Simulation summary

monoclinic hafnia in P2_1/c, O vacancy adjacent to substitutional In on the Hf site, charge +2, spin 1/2, on the O site with 3 Hf at a mean 2.08 Å, about C1 symmetry, nucleus: Hf with 7 O at 2.04 to 2.26 Å, 4.56 Å from the atom with the most spin; HSE (remark: the isotropic part lacks core polarization); smallest-magnitude principal value of the ¹⁷⁷Hf hyperfine tensor: 0.78 MHz; ¹⁷⁷Hf principal hyperfine coupling constant (middle by magnitude): 0.84 MHz; largest-magnitude principal value of the ¹⁷⁷Hf hyperfine tensor: 5.32 MHz